Simulation summary

Na on a lattice site (Na_Ge) in Ge-I (-3 charge state, Na relaxes to an interstitial-like position next to the vacated site) was studied in PBEsol (remark: from a small supercell, whose images affect the defect strongly; the host's gap nearly or wholly closes in this functional; rough, as an atom is too loosely held to be harmonic; sensitive to a small gap between the defect's levels), where its on-site force constant of Na (softest direction) equals 1.6 eV/Å², its on-site force constant of Na (intermediate direction) equals 1.7 eV/Å² and its on-site force constant of Na (stiffest direction) equals 5.5 eV/Å².